Calculated properties

Formula	Symmetry	System	Theory	Remark	Result	observed
Mo2OHCl5	Pm	-	r2SCAN+rVV10	-	crystal density 3.44 g cm⁻³; E_coh per atom 3.86 eV per atom	-
SnAg4CaTe4	P4mm	-	HSEsol	-	enthalpy of formation -0.49 eV per atom	-
MgK2Cl4	I4/mmm	-	r2SCAN+rVV10	-	total magnetic moment per atom 0.00 μB/atom	-
VCl2	Pbcn	-	r²SCAN	-	volume 20.6 Å³ per atom	-
Cs2ThUTe6	Fm-3m	-	r2SCAN+rVV10	-	enthalpy of formation -1.11 eV per atom	-
CeThNi4Al2	P-6m2	-	r²SCAN	-	crystal density 8.02 g cm⁻³; energy relative to competing phases 20 meV/atom; E_coh per atom 4.99 eV per atom; D(E_F) 0.67 per eV per atom	-
Eu2O2Br	I4/mmm	-	GGA-PBE	-	enthalpy of formation -2.75 eV per atom	-
LiEuH3	Pm-3m	-	r²SCAN	-	enthalpy of formation -0.60 eV per atom	-
BaSn2IF5	Pmma	-	r2SCAN+rVV10	-	total magnetic moment per atom 0.00 μB/atom	-
Cr2InMn3O9	P6_3cm	-	r²SCAN	-	maximum atomic magnetic moment μ_max 3.08 Bohr magnetons; magnetic polarization J 0.74 T; E(lowest non-FM order) − E(FM) -78 meV per magnetic atom	-
TcO(SeO4)·H2O	C2	-	r²SCAN	-	maximum atomic magnetic moment μ_max 1.15 Bohr magnetons; magnetic polarization J 0.00 T; E(lowest non-FM order) − E(FM) -333 meV per magnetic atom	-
Mg3Sb2	P-3m1	-	r²SCAN	-	crystal density 4.01 g cm⁻³; energy relative to competing phases 21 meV/atom; E_coh per atom 2.54 eV per atom	density 4 g/cm³ (hexagonal)
TaAgCl6	R3	-	r2SCAN+rVV10	-	enthalpy of formation -1.40 eV per atom	-
TaLuO4	P2/c	-	HSE	-	calculated smallest direct band-gap energy E_g,dir 5.72 eV	-
Fe2O(PO4)	C2/c	-	PBE0	-	calculated bandgap energy 1.57 eV	-
NaCuTe	Pnma	-	DD-r2SCANH with spin-orbit coupling	-	E_g^dir − E_g (DD-r2SCANH) 0.00 eV	-
LaSbTe	Pnma	-	r²SCAN	-	crystal density 6.73 g cm⁻³; energy relative to competing phases -93 meV/atom; E_coh per atom 4.39 eV per atom; D(E_F) 0.02 per eV per atom	-
FeMnCu2S4	P1	-	r²SCAN	the magnetic order is undecided	total magnetic moment per atom 0.08 μB/atom	-
VMnLiF6	P4_2nm	-	GGA-PBE	-	crystal density 3.47 g cm⁻³; energy relative to competing phases 1 meV/atom; E_coh per atom 4.69 eV per atom	VMnLiF6 (trigonal, LiMnGaF6 type, P321): density 3.705 g/cm³ (X-ray density)
alpha-As2Se3	-	-	diffusion Monte Carlo on cohesion (with LDA's fixed nodes)	-	DMC cohesive energy 2.81 eV per atom	As2Se3 (phase not stated): cohesive energy 2.93 eV per atom (heats of formation)
NaCu2InI6	C2/m	-	r2SCAN+rVV10	-	enthalpy of formation -0.59 eV per atom	-
CrNaKCl4	P2_1	-	r2SCAN+rVV10	-	enthalpy of formation -1.89 eV per atom	-
PdCu2I4	P-1	ISPIN = 1	HSE06+D3	-	enthalpy of formation -0.25 eV per atom	-
Fe4Bi3AcO12	Pm	-	r2SCAN+U	-	maximum atomic magnetic moment μ_max 3.93 Bohr magnetons; magnetic polarization J 0.00 T; E(lowest non-FM order) − E(FM) -214 meV per magnetic atom	-
MnRb2F5	P4/mmm	-	r2SCAN+U	-	volume 18.9 Å³ per atom	-
Sr3Cr2H2O5	I4/mmm	-	GGA-PBE	-	calculated bandgap energy 0.76 eV	-
NiSrAs	P6_3/mmc	-	r²SCAN	-	crystal density 5.69 g cm⁻³; energy relative to competing phases 10 meV/atom; E_coh per atom 3.98 eV per atom; D(E_F) 0.70 per eV per atom	-
TaTiTeI7	P2	-	r2SCAN+D4	-	enthalpy of formation -0.64 eV per atom	-
Au3KCsAs2	P-3m1	-	r2SCAN+rVV10	-	elastic shear modulus 6.2 GPa; E 17 GPa	-
BiGdTe	P4/nmm	-	r²SCAN	-	total magnetic moment per atom 0.00 μB/atom	-
CrBe2F6	P-1	-	r2SCAN+U	-	crystal density 2.56 g cm⁻³; energy relative to competing phases 38 meV/atom	-
LaIr2SnGe	P4/nmm	-	r²SCAN	-	bulk modulus B_0 151 GPa	-